Computed values

According to PBEsol on r2SCAN geometries, Fe_i migration in W in Pm-3n, cubic (remark: the same calculation in r2SCAN missed its lab check) has a highest saddle-point energy relative to the substitutional solute of 4.94 eV.

At the optB86b-vdW on r2SCAN geometries level, Be migration by the interstitial mechanism in Ta in P42/mnm (remark: the same calculation in r2SCAN missed its lab check) shows a highest saddle-point energy relative to the substitutional solute of 1.92 eV.